First-principles data

- Al6BP7 (space group R3m): r²SCAN cell parameter a 3.790 Å, unit cell dimension c 65.40 Å